Q: What does LDA on r²SCAN+rVV10 geometries give for a shorted capacitor of wurtzite ZnO (0001) between MoSi2(110) electrodes (8 cation planes thick, tetragonal MoSi2 strained to fit the film, abrupt single-domain model) (remark: the same calculation in r2SCAN+rVV10 missed its lab check; the electrode is strained by up to 5.6%; carriers spilled into the film in r2SCAN+rVV10, so barriers and fields reflect a pinned band edge, not the interface; includes any change in the interface's bonding)?
A: The change in electron barrier height on polarisation reversal (pointing away from the electrode minus towards it) is -0.69 eV.

Task: estimate the DFT (PBEsol) result for the band of the Si-N stretch of NH2 bonded to Si (mixed with the Si-N stretch of NH2 bonded to Hf and Si; 2 modes per cell) at the reacting site before the step N-HfCl2(NH2)* + NH3 → N-HfCl(NH2)2* + HCl (earlier: HfCl4 binds at N-H and loses Cl as HCl, then NH3 replaces the grafted group's Cl with NH2, releasing HCl) on (0001) surface of β-Si3N4 bearing 6.0 NH2 and 6.0 NH per square nanometer (computational cell 1.5 nm² in area) (remark: not checked against measurements; less sure, as it couples to atoms that were held; rough, from few k-points).
Answer: IIR per cell (in-plane, x + y) 340 km/mol

Q: What does r²SCAN+rVV10 give for Ta(NMe2)5 adsorbed on bare wurtzite ZnO(10-10) (not dissociated, surface concentration 0.54E14 cm-2) (remark: not checked against measurements)?
A: The energy of adsorption, negative when adsorption is favorable is -2.52 eV.

Q: What does ωB97X-D3(BJ) give for the product-side complex on the gas-phase ligand-exchange pathway from WOF4 + TiCl4 to WOClF3 + TiCl3F (spin-zero state)?
A: The W-F bond length (bond that breaks during the reaction) is 2.31 Å, the Mayer bond order of the W–F bond broken in the reaction is 0.18, the Ti-Cl bond length (bond that breaks during the reaction) is 3.87 Å, the Mayer bond order of the Ti–Cl bond broken in the reaction is 0.00, the r_W–Cl (bond formed during the reaction) is 2.27 Å and the MBO of the W–Cl bond that forms in the reaction is 1.16.

Q: What does HISS give for an In vacancy near the In-terminated InAs(001)/HfO2 interface (3.5 Å into the InAs from interface 2, the lower cation-terminated (001) face of InAs against HfO2, at a site bonded to 4 As, Fermi level at the VBM of InAs, against tetragonal In) (remark: one site in one model; not converged with the cell's size; a hybrid's energy for a metal is a doubtful reference; not checked against measurements)?
A: The formation energy, charge state -1 is 3.75 eV.

Q: What does DD-PBE0 on HSE06 geometries give for an Y-on-Zr substitution neighboring a N-on-O substitution (Y_Zr–N_O) in monoclinic zirconium dioxide (P21/c, no. 14) (charge +3, spin 1/2, on the O site with 3 Zr at a mean 2.09 Å, about C1 symmetry, nucleus: Zr with 7 O at 2.02 to 2.31 Å and 1 N at 2.62 Å, 2.62 Å from the atom with the most spin) (remark: the isotropic part lacks core polarization)?
A: The Zr-91 spin-dipolar hyperfine constant A_dip (A∥ = A_iso + 2A_dip) is -1.09 MHz.

Task: estimate the r2SCAN meta-GGA result for an In atom (bonded to 6 O; 3.92 Å from the defect) at interstitial H (charge -1; as H on metal; nearest metals In at 1.8 Å, In at 2.1 Å, In at 2.8 Å, In at 3.1 Å and In at 3.2 Å) in amorphous In-Zn oxide (In:Zn = 5:1) (remark: not checked against measurements; a learned potential made the glass; usually not the lowest form at this charge; without the cell's charged background, about 0.2 eV higher per unit of positive charge; with the core hole its sign may differ).
Answer: In 1s binding energy shift in the initial-state approximation, relative to the In mean in the pristine film -0.25 eV and initial-state contribution to the In 1s binding energy shift, referenced to the same atom with no defect present 0.01 eV

Q: What does HSE06 hybrid DFT give for a Si dangling bond (backed by three C) with N in place of the Si near the interface of SiO2 on the polar faces of 4H-SiC (model 2) (at a depth of 0.8 Å in 4H-SiC, measured from interface 1 between its Si face (0001) and SiO2) (remark: one site in one model; one charge is only metastable; this method missed its lab check)?
A: The E(+2/+1) − EV in terms of the 4H-SiC valence band edge is -0.34 eV, the E(0/-1) − EV in terms of the 4H-SiC valence band edge is 3.31 eV and the E(-1/-2) − EV in terms of the 4H-SiC valence band edge is 3.43 eV.

Task: estimate the DFT (PBEsol) result for the band of the rock of GeH3 bonded to Sn (2 modes per cell) at the reacting site after the step Ge2H6(g) → GeH3* + GeH3* (at the two atoms of one dimer (bare Si and bare Sn)) on otherwise H-covered Si(001)-2×1 (2.4 nm² cell) (remark: not checked against measurements; the product may have lower forms).
Answer: IR intensity per cell with the field normal to the surface 0.2 km/mol

Q: What does RPBE//rev-vdW-DF2 give for the reaction SiH2Cl2* → SiH2Cl* + Cl* on Ni/Si-terminated NiSi(111) precovered with 6.9 Cl per nm² (1.16 nm² cell) (remark: not checked against measurements; the layer rearranges into a higher form than its reference, and a lower one may exist)?
A: The surface reaction energy ΔE, each adsorbate in its own cell is 0.89 eV.

Task: estimate the r²SCAN+rVV10 result for the reaction AlCl3(g) + NH2* → NH(AlCl2)* + HCl(g) (exchange with a surface group; the two bonds swap partners) at a surface In atom on InN(0001) surface with spectator H adatoms away from the reaction site (fractional H surface coverage 0.75, In-H at a neighbouring site, slab supercell with 1.30 nm² surface area per side) (remark: other bonds change too; the surface rearranged as it relaxed).
Answer: zero-point vibrational energy (ZPVE) correction to the reaction energy between separated reactants and separated products -0.16 eV

Q: What does optB86b-vdW on r²SCAN geometries give for an Ag-on-Mo substitution (Ag_Mo) in MoP (molybdenum phosphide) (P-6m2, no. 187) (remark: not checked against measurements)?
A: The solution energy of Ag relative to bulk Ag and bulk Mo is 3.21 eV.

Q: What does r2SCAN meta-GGA give for an O vacancy neighboring a Sc-on-Hf substitution (V_O–Sc_Hf) in ordered Hf0.5Zr0.5O2 (Pc, no. 7) (O position, neighbour shell 2 Hf + 2 Zr averaging 2.19 Å, spin moment 0 μB at q = -1, 1 μB at q = -2) (remark: the pair isn't bound at some charges; this method missed its lab check)?
A: The E(2-/-) - E_VBM is 4.45 eV and the E_CBM - E(2-/-) is 0.02 eV.

Q: What does LAK ΔSCF on r²SCAN geometries give for a Zn atom (with a share of the trapped electrons; neighbours O at 2.05, 2.08, 2.18 and 2.42 Å; nearest metal Zn at 2.65 Å; 1.62 Å from the defect) at an O vacancy with one H 2.4 Å away (charge -1; as H on metal; the missing O was bonded to 4 Zn; the metals nearest to the vacant site are Zn at 1.6 Å, Zn at 1.6 Å, Zn at 1.8 Å, Zn at 2.3 Å and Zn at 3.2 Å) in amorphous GaZnO_x (Ga/Zn = 1/5) (remark: not checked against measurements; a learned potential made the glass; the structure isn't a minimum in HSE06; it may ionize in a larger cell; metals trap two of the electrons, and in HSE06 such forms are almost never as stable as charge +1; without the cell's charged background, about 0.2 eV higher per unit of positive charge)?
A: The Zn 2p core-level binding energy shift relative to the Zn average in the defect-free film is -0.13 eV.

Task: estimate the DFT (PBEsol) result for the [11-2]-oriented open step on the nitrogen-terminated (111) face of TiN (titanium mononitride) (Fm-3m, no. 225) (unreconstructed, step height one layer, (243) vicinal with 8.9 Å terraces, most stable edge termination (PBEsol, chemical potentials midway between pure-element limits), minimum-coordination atom N with 3 neighbours, 1 N atom per period missing relative to bulk plus terraces, the Ti atom with 5 neighbours inside 2.53 Å).
Answer: z − z_bulk (z along the outward normal of the vicinal surface) -0.07 Å, mean signed deviation of bond lengths from their bulk values -3.8 % and occupied d-band center relative to the Fermi level -3.67 eV

Q: What does DLPNO-CCSD(T)/CBS//B3LYP-D4 plus ωB97M-V/SMD solvation give for the aqueous-phase reaction between HF and Si(OH)3(SiF3) forming SiF4 and SiH(OH)3 (solutes in molecular (undissociated) form, 1 M in pure water, implicit solvation only) (remark: checked against only a few measurements; the continuum hydrates HF too weakly)?
A: The ΔG_rxn at 25 °C is -150.7 kJ/mol.